DFT-r2SCAN gives a free-standing 1.09 nm thick (112) film of tetragonal NbP (I41md) ([1-10] transport at 300 K, asymmetrically terminated film of 10 atomic planes, Nb-terminated top side decorated with ordered F adatoms at an areal density of 3.4 nm⁻², using atomic-sphere projection weights) (remark: magnetic here, unlike the bulk, perhaps spuriously; functionals differ widely on its moments) a ballistic conductance fraction on the F adatoms of 0.7 %, a proportion of the total ballistic conductance G_bal in atomic plane 1 from the top (a plane of niobium) of 29.6 %, a proportion of the total ballistic conductance G_bal in atomic plane 2 from the top (a plane of phosphorus) of 1.9 %, a proportion of the total ballistic conductance G_bal in atomic plane 3 from the top (a plane of niobium) of 12.5 %, a proportion of the total ballistic conductance G_bal in atomic plane 4 from the top (a plane of phosphorus) of 0.7 % and a proportion of the total ballistic conductance G_bal in atomic plane 5 from the top (a plane of niobium) of 10.6 %. DFT-r2SCAN predicts that a free-standing 1.14 nm thick (110) film of Cu (Fm-3m) (9 atomic layers, with 5.5 H atoms/nm² adsorbed in an ordered layer on the top face, 300 K, current along [1-10], by projection on atomic spheres) has a ballistic conductance fraction on the H adatoms of 0.7 %, a ballistic conductance projected onto layer 1 from the top, normalized to the total of 10.9 %, a ballistic conductance projected onto layer 2 from the top, normalized to the total of 10.3 %, a ballistic conductance projected onto layer 3 from the top, normalized to the total of 11.8 %, a ballistic conductance projected onto layer 4 from the top, normalized to the total of 11.3 % and a ballistic conductance projected onto layer 5 from the top, normalized to the total of 11.5 %. DFT-r2SCAN gives a free-standing 2.95 nm thick (001) film of tetragonal NbAs (I41md) (20 atomic planes, asymmetric terminations, upper face ending in Nb and carrying ordered O adatoms at a coverage of 8.3 nm⁻², 300 K, in-plane transport along the less conducting <100> axis, site-projected within atomic spheres) a ballistic conductance fraction on the O adatoms of 1.5 %, a proportion of the total ballistic conductance G_bal in atomic plane 1 from the top (a plane of niobium) of 32.9 %, a proportion of the total ballistic conductance G_bal in atomic plane 2 from the top (a plane of arsenic) of 1.5 %, a proportion of the total ballistic conductance G_bal in atomic plane 3 from the top (a plane of niobium) of 6.5 %, a proportion of the total ballistic conductance G_bal in atomic plane 4 from the top (a plane of arsenic) of 0.7 % and a proportion of the total ballistic conductance G_bal in atomic plane 5 from the top (a plane of niobium) of 4.2 %.